Computed values

| Crystal | Case | Method | Remark | E$_{bind}$ (> 0 if bound) relative to interstitial F 7.0 Å into amorphous InGaZnO$_4$, E$_F$ at VBM (a-InGaZnO$_4$) [eV] | F binding energy relative to interstitial F 7.0 Å into a-InGaZnO$_4$, positive if bound, E$_F$ at midgap of a-InGaZnO$_4$ [eV] | E$_B$, positive when bound, relative to interstitial F 7.0 Å deep in amorphous InGaZnO$_4$, E$_F$ = E$_{CBM}$ of amorphous InGaZnO$_4$ [eV] |
|---|---|---|---|---|---|---|
| V_O with added F near the a-SiO$_2$/a-InGaZnO$_4$ interface (model 2) | 2.1 Å into the amorphous InGaZnO4 from interface 2 | HSE06 hybrid DFT | one site in one model; a lower structure may be missing; not checked against measurements | -1.98 | 1.10 | 1.10 |